Calculated properties

Formula & Space group & Method & Remark & Energy of mixing ΔE$_{mix}$ (reference states: MoWB$_4$ and ReMoB$_4$, both in space group R3m) [meV atom⁻¹] \\
\hline
ReMo$_2$WB$_8$ & Pm & TM & doubtful: it includes the strain energy of another functional's geometry & -5.801 \\